Simulation summary

rev-vdW-DF2 with spin-orbit coupling predicts that a 4-layer stack of MoSi2N4 in AbBcBbA CaAbAaC AbBcBbA BcCaCcB stacking (site letters run upward through the stack, cations lowercase and anions uppercase) (remark: not checked against measurements) has a CBM weight on layer 1 from the bottom of 0.00 %, a CBM weight on layer 2 from the bottom of 0.00 %, a CBM weight on layer 3 from the bottom of 0.00 % and a CBM weight on layer 4 from the bottom of 100 %. r²SCAN predicts that an unsupported (100) film with a thickness of 0.7 nm, made of Ru2Si (Pnma, No. 62) (16 atomic layers thick, terminated on each side by Ru 0.18 Å above the next Si plane before relaxation, current in the [010] direction at 300 K) (remark: not checked against measurements; magnetic here, unlike the bulk, perhaps spuriously; functionals differ widely on its moments) has a ballistic conductance per unit width at E − EF = -0.2 eV of 7.37 G₀/nm, a ballistic conductance per unit width at E − EF = -0.1 eV of 6.95 G₀/nm, a ballistic conductance per unit width at E − EF = +0.1 eV of 6.91 G₀/nm and a ballistic conductance per unit width at E − EF = +0.2 eV of 6.09 G₀/nm. HSE06 on r2SCAN geometries predicts that an O atom (bonded to 2 In, 1 Ga and 1 Zn; 3.18 Å from the defect) at an O vacancy with one H 6.8 Å away (charge +1; as H on metal; the missing O was bonded to 2 In, 1 Ga and 1 Zn; the metals nearest to the vacant site are Zn at 1.9 Å, In at 1.9 Å, Ga at 2.3 Å, In at 2.5 Å and In at 3.4 Å) in amorphous In-Ga-Zn-O (In:Ga:Zn = 3:2:1) (remark: such values missed their lab check; a learned potential made the glass; includes a lasting rearrangement of the glass) has a ¹⁷O C_Q of 2.93 MHz. r²SCAN gives C at a vacancy trap on the Si sublattice of NiSi (Pnma, No. 62) (C neighboring 5 Ni, incl. Si vacancy formation, μ_C from CH4 with H2 as product, μ_Si from pure Si) (remark: not checked against measurements) an E_sol (no ZPE) of 4.68 eV and an E_sol (with ZPE) of 4.09 eV. r2SCAN molecular dynamics gives one impact of a neutral 25 eV Br atom on rearranged form of bare β-Si3N4(0001) (incident along the normal, on a line that passes 1.78 Å from N 0.8 Å below the top and 0.46 Å from Si 1.9 Å below the top, slab at 0 K, depths below the host's highest atom, negative above it) (remark: one trajectory, not a mean) a potential energy gained by the system at time 1.2 fs of -0.28 eV, a potential energy gained by the system at time 9.2 fs of -0.53 eV, a potential energy gained by the system at time 17.2 fs of -0.70 eV, a potential energy gained by the system at time 25.2 fs of 0.70 eV, a potential energy gained by the system at time 34.8 fs of 8.01 eV and a potential energy gained by the system at time 37.4 fs of 10.30 eV. BEEF-vdW on rev-vdW-DF2 geometries predicts that an ordered monolayer of the amine C4H11N (R-NH2 → RNH2*, R = butyl) on bare WC(0001), ending in W (5.47 molecules/nm², 2 per cell) (remark: not checked against measurements) has a grafting energy per molecule from the vapour onto the ungrafted surface (favourable when negative) of -0.89 eV and a substrate workfunction (WF) before SAM deposition of 5.10 eV. G0W0@ωB97X-D3(BJ)//ωB97X-D3(BJ) gives gaseous CoI3 (name: cobalt triiodide) (remark: not checked against measurements) a binding energy of occupied level 13, counted from the highest, with levels of like energy grouped of 12.5 eV, a binding energy of occupied level 14, counted from the highest, with levels of like energy grouped of 14.1 eV, a binding energy of occupied level 15, counted from the highest, with levels of like energy grouped of 14.8 eV, a binding energy of occupied level 16, counted from the highest, with levels of like energy grouped of 20.9 eV, a binding energy of occupied level 17, counted from the highest, with levels of like energy grouped of 21.3 eV and a binding energy of occupied level 18, counted from the highest, with levels of like energy grouped of 21.4 eV. harmonic transition-state theory on rev-vdW-DF2 gives Ir(CH2CHCH2)3* dissociation into Ir(CH2CHCH2)2* and CH2CHCH2* on Ir(111) with 5.6 preadsorbed NH per nm² (in-plane cell area 1.61 nm²) (remark: this method missed its lab check on clean surfaces' barriers; the layer has a lower arrangement that the search missed; the search may have missed a lower arrangement of the layer; any barrier to entering the layer is left out; no saddle, and the path may rise further; may be too fast, as any rise to the separated fragments isn't counted) a log10 of the reactive sticking probability at 300 °C, assuming no blocking by the layer of -5.1. r2SCAN on HSE06 geometries gives Ag_Hf in monoclinic HfO2 (charge +2, spin 1/2, about C1 symmetry, nucleus: O with 3 Hf at 2.06 to 2.11 Å, 2.61 Å from the atom with the most spin) a CQ(¹⁷O) of -1.26 MHz and a N↑ − N↓ in the atom's Voronoi cell of 0.118 electrons. GGA-PBEsol predicts that a single Al adatom on Cu(111) with both in-plane lattice constants reduced by 3% (remark: not checked against measurements) has a lowest hopping diffusion barrier of 0.041 eV. r²SCAN predicts that a Zn atom (with a share of the trapped electrons; neighbours O at 2.01, 2.16 and 2.20 Å; nearest metal Zn at 2.39 Å; 2.74 Å from the defect) at interstitial H (charge -1; as a hydroxyl; nearest metals Zn at 2.3 Å, Zn at 2.5 Å, Ga at 2.6 Å, Ga at 2.6 Å and Zn at 2.7 Å) in amorphous In-Ga-Zn-O (In:Ga:Zn = 1:3:6) (remark: a learned potential made the glass; it may ionize in a larger cell; metals trap two of the electrons, and in HSE06 such forms are almost never as stable as charge +1) has a number of s electrons gained within the atom's sphere on introducing the defect of 0.13. harmonic transition-state theory on rev-vdW-DF2 gives the bond-breaking step MoO2Cl2* → MoO2Cl* + Cl* on chlorine-precovered molybdenum (321), 7.2 Cl nm⁻² (in-plane cell area 1.11 nm²) (remark: this method missed its lab check on clean surfaces' barriers; the layer rearranges into a higher form than its reference, and a lower one may exist; the saddle is mainly another motion than the bond's breaking; may be too fast, as any rise to the separated fragments isn't counted) a log10 of the rate constant of the forward reaction in s⁻¹ at 200 °C of 7.4, a log10 of the rate constant of the forward reaction in s⁻¹ at 300 °C of 8.4, a log10 of the rate constant of the forward reaction in s⁻¹ at 400 °C of 9.1 and a log10 of the reactive sticking probability at 300 °C, assuming no blocking by the layer of 0.0.